[PBEsol] NiIrGe2 [No. 26] (remark: without LO-TO splitting): top zone-centre optical mode = 274 cm-1
[HSE06] Zr3PAs [Cmcm]: average DOS within approximately ±0.4 eV of the Fermi level = 0.401 states/eV per atom
[LDA] Ni2CuSn [P4/mmm], neutral Ni vacancy, 32-atom cell, from the pure elements (remark: doubtful: it includes the strain energy of another functional's geometry): formation energy E_f = 1.09 eV
[PBEsol] Pd12ZrSc3 [No. 123], neutral palladium vacancy (site 4 of 5), 32-atom supercell, elemental reference states: formation energy E_f = 1.85 eV